At the r2SCAN+D4 level, a (0001)-oriented trigonal LiTa2S6 surface [P-31m, no. 162] shows a surface energy of 0.16 J m⁻².
According to r2SCAN, the (3-10) surface of Mg5TeSe3S [P1] has a surface energy of 0.52 J m⁻².
According to r2SCAN+rVV10, a (103)-oriented orthorhombic RbAg2NbS4 surface [I222, no. 23] has a surface energy of 0.32 J m⁻².
At the r2SCAN level, a (001)-oriented alpha-EuB2O4 surface shows a surface energy of 0.36 J m⁻².
According to r2SCAN, a (001)-oriented monoclinic RbBa2Pt8 surface [Cm, no. 8] (another cut) has a surface energy of 0.81 J m⁻².
According to r2SCAN, a (100)-oriented B1 ZrN surface has a surface energy of 1.59 J m⁻².
According to r2SCAN, a (100)-oriented monoclinic Ba2Sr6Hf2Sn2O14SeS surface [C2, no. 5] has a surface energy of 1.16 J m⁻².
At the r2SCAN+rVV10 level, a (110)-oriented orthorhombic CuInHfS4 surface [Imma, no. 74] shows a surface energy of 0.68 J m⁻².
At the r2SCAN level, the (310) surface of ScFe2Sn [I4/mmm] shows a surface energy of 1.34 J m⁻².
At the r2SCAN level, a (013)-oriented orthorhombic In2SnO5 surface [Pnma, no. 62] shows a surface energy of 0.98 J m⁻².
At the r2SCAN level, the (100) surface of Sr2MgWO6 [I4/m] shows a surface energy of 1.23 J m⁻².
At the r2SCAN+rVV10 level, the (001) surface of Rb6Cr2Se7 [C2] shows a surface energy of 0.23 J m⁻².
At the r2SCAN level, a (10-10)-oriented hexagonal NbRh3 surface [P63/mmc, no. 194] shows a surface energy of 2.60 J m⁻².
At the r2SCAN+rVV10 level, the (001) surface of InCl [P4/nmm] shows a surface energy of 0.20 J m⁻².
According to r2SCAN, a (114)-oriented tetragonal Hf9GaGe4 surface [I4/mcm, no. 140] has a surface energy of 2.00 J m⁻².
At the r2SCAN level, the (100) surface of YSc2PbN [P4/mmm] shows a surface energy of 1.05 J m⁻².